Simulation summary

Compound, Symmetry, Functional, Remark, Theoretical band gap [eV]
monoclinic NdYMgSiO6, P21, r2SCAN meta-GGA, 4f levels left out, 5.59
trigonal Li6LaYAs4, P-3m1, HSE06 hybrid DFT, -, 0.67